According to RPBE on rescaled r²SCAN geometries, C at an interstitial site (C_i) in orthorhombic TiSi (titanium monosilicide) (space group Pnma) (another low site, C next to 4 Ti and 2 Si, 1.78 Å from the nearest ideal Ti site) (remark: not checked against measurements) has a relative energy (above r2SCAN's most stable site, which has C next to 2 Si and 4 Ti; without zero-point energy) of -0.04 eV.
According to optB88-vdW//rev-vdW-DF2, the reaction CoCp(CO)2* + H* → Co(CO)2* + CpH* on Co/Si-terminated CoSi2(110) (remark: this method puts whole depositions too far uphill) has a reaction energy (each species adsorbed separately) of -0.82 eV.
According to r2SCAN, Li at an interstitial site (Li_i) in trigonal Ta2N (ditantalum nitride) (space group P-31m) (remark: not checked against measurements) has a solution energy (against bulk Li) of 4.17 eV.
At the HSE06 (partly with r²SCAN force constants) + T-matrix and Boltzmann transport level, a Cr atom occupying a Ga lattice site (CrGa) in zinc-blende gallium arsenide (space group F-43m) (charge -1, 4 unpaired electrons, no free-carrier scattering, 1e20 defects/cm³, 300 K, relaxation-time approximation) (remark: the same calculation in r2SCAN missed its lab check on dopants that give free carriers; the defect's scattering is probably a little low; leaves out scattering by the defect's spin or reorientation; rough, as its electronic state depends on the k-points) shows a phonon frequency (below which 50% of the heat is carried) of 2.7 THz and a phonon mean free path (below which 50% of the heat is carried) of 68 nm.
At the DD-RSH-CAM level, Co at an interstitial site (Co_i) in wurtzite cadmium selenide (space group P63mc) (remark: a lower state may be missing; a further charge may be stable; this method missed its lab check) shows a highest stable charge of 2 e and a lowest stable charge of 0.00 e.
According to ωB97M-V//ωB97X-D3(BJ), the gas-phase ion-pair formation e⁻ + GaCl2Br → GaClBr⁺ + Cl⁻ + e⁻ (remark: not checked against measurements) has a thermochemical threshold energy at 0 K of 8.45 eV.
At the ωB97M-V//r²SCAN+rVV10 level, 1,3-dimethylimidazol-2-ylidene adsorbed on α-cristobalite SiO2(101) with 2.4 OSiMe3 and 2.4 OH per nm² (coverage 0.61 per nm², intact) (remark: not checked against measurements; distant slab atoms move, so it may depend on the cell's size; one of several forms of this termination) shows an adsorption energy (negative if bound) of -1.07 eV.
According to rev-vdW-DF2//r²SCAN+rVV10, the reaction BuCN → C5H8N* + H* (by C-H scission; BuCN = pentanenitrile) on clean (111) surface of copper (0.88 nm² cell) (remark: not checked against measurements) has a reaction energy (from the separated reactants to the adsorbed products) of 0.12 eV.
At the r²SCAN-D4/SMD//B3LYP-D4 level, the aqueous cleavage of the Si-H bond of SiH(SiH3)2-H (a cluster model of silicon) by HF with HCl (3 further explicit waters, etchant at 1 mol/L, its parts already together, direct path with no adduct) (remark: this method missed its lab check; the change with temperature is unreliable) shows a log10 of the Eyring rate per bond in s⁻¹ (80 °C, 1 mol/L of preassociated etchant) of -1.3.
At the harmonic transition-state theory on optB88-vdW//rev-vdW-DF2 level, the reaction Ru(C2H5)Cp(CO)2* + O* → Ru(C2H4)Cp(CO)2* + OH* on Ru(0001) (remark: the same calculation in rev-vdW-DF2 missed its lab check on barriers) shows a log10 of the forward rate constant in s⁻¹ (200 °C, per site at unit coverages) of -4.2, a log10 of the forward rate constant in s⁻¹ (300 °C, per site at unit coverages) of -1.2, a log10 of the forward rate constant in s⁻¹ (400 °C, per site at unit coverages) of 0.8 and a log10 of the backward rate constant in s⁻¹ (300 °C, per site at unit coverages) of -8.6.
At the LAK on r²SCAN geometries level, an In atom (neighbours O at 2.03, 2.12, 2.12, 2.35, 2.38 and 2.54 Å; nearest metal Zn at 3.15 Å; 4.85 Å from the defect) at an O vacancy (charge +1; the missing O was bonded to 4 In; nearest metals In at 1.9 Å, In at 2.2 Å, In at 2.7 Å, In at 2.7 Å and Zn at 3.1 Å) in amorphous In-Zn mixed oxide with a molar In-to-Zn ratio of 1:1 (remark: a learned potential made the glass; it may ionize in a larger cell; this form is never the stable one in HSE06) shows a net s spin on the atom (in its PAW sphere) of 0.002 electrons, a net p spin on the atom (in its PAW sphere) of 0.001 electrons and a net d spin on the atom (in its PAW sphere) of 0.000 electrons.
According to ωB97M-V/SMD//B3LYP-D4 with no outer waters, the aqueous conversion of [In(C3H5O3)(H2O)4]²⁺ (octahedral, singlet, ligand bound by 1 alcohol OH and 1 carboxyl O, protonated at coordinated alcohol O) to [In(C3H5O3)(H2O)6]²⁺ (capped trigonal prismatic, singlet, ligand bound by 1 carboxyl O, protonated at alcohol O) (balanced by liquid water; ligand, in any protonation state: L-lactate) (remark: not checked against measurements) has a standard Gibbs energy change at 25 °C of 30.4 kJ/mol.
According to scalar-relativistic CCSD(T), the Xe + Cs system (two neutral atoms in free space) (lowest electronic state found, head-on collision, by centre-of-mass energy) (remark: not checked against measurements) has a distance of closest approach (at 1 eV) of 2.986 Å, a distance of closest approach (at 3 eV) of 2.621 Å, a distance of closest approach (at 10 eV) of 2.203 Å, a distance of closest approach (at 30 eV) of 1.816 Å, a distance of closest approach (at 100 eV) of 1.394 Å and a distance of closest approach (at 300 eV) of 1.055 Å.
At the LAK on r²SCAN geometries level, a Zn atom (bonded to 4 O; 2.74 Å from the defect) at an O vacancy (charge +2; the missing O was bonded to 2 In and 2 Zn; nearest metals Zn at 2.1 Å, In at 2.1 Å, In at 2.5 Å, Zn at 2.7 Å and Zn at 3.3 Å) in amorphous 1:1:2 indium-gallium-zinc oxide (remark: such values missed their lab check; a learned potential made the glass) shows a quadrupole coupling C_Q of ⁶⁷Zn of 25.3 MHz.
According to r2SCAN, an O atom (bonded to 2 In, 1 Ga and 1 Zn; 3.92 Å from the defect) at interstitial H (charge -1; as a hydroxyl; nearest metals In at 2.5 Å, In at 2.6 Å, In at 2.6 Å, In at 2.7 Å and Zn at 3.4 Å) in amorphous 5:1:3 indium-gallium-zinc oxide (remark: such values missed their lab check; a learned potential made the glass; it may ionize in a larger cell; metals trap two of the electrons, and in HSE06 such forms are almost never as stable as charge +1; includes a lasting rearrangement of the glass; the sign means little, as η is near 1) has a quadrupole coupling C_Q of ¹⁷O of 1.20 MHz and a field-gradient asymmetry η of 0.91.
According to ωB97M-V//ωB97X-D3(BJ), the gas-phase ion-pair formation e⁻ + Ru(C6H6)(chd) → Ru(C6H6)⁻ + chd⁺ + e⁻ (chd: 1,3-cyclohexadiene) (remark: not checked against measurements) has a thermochemical threshold energy at 0 K of 11.05 eV.